When BH2 on Rh(111) in the presence of preadsorbed acac (1.3 ligands/nm²) (1.57 nm² cell, acac: acetylacetonate) is calculated with rev-vdW-DF2 (remark: a bond is so stretched that an adsorbate may be little more than its pieces), the minimum bond length from adsorbed-species boron to surface rhodium is 2.09 Å, the minimum bond length from adsorbed-species hydrogen to surface rhodium is 1.63 Å and the B-H bond length of the adsorbed species is 1.21 Å.
We ran rev-vdW-DF2 on CH3CHCH3 adspecies on the Al termination of Al3Ti(110) (remark: this method missed its lab check) and found that its energy of formation from CH4(g) and H2(g) is 1.76 eV.